DFT results

According to RPBE//r2SCAN+rVV10, the etch step (*CH2)SiF2(CH3) + HF(g) + NH3(g) → *CH3 + NH3(g) + SiF3(CH3)(g) (HF breaking the last Si-C back bond, with NH3 as the proton's relay) on α-cristobalite SiO2 cut along the (101) plane and hydroxylated to 4.9 Q³ Si–OH groups per nm² (computational cell spanning 1.63 nm² in the surface plane) (remark: r2SCAN+rVV10 missed its lab check on barriers; a higher saddle may lie on the way; the saddle covers only a later part of the step) has a ΔETS vs. isolated reactants of 0.99 eV.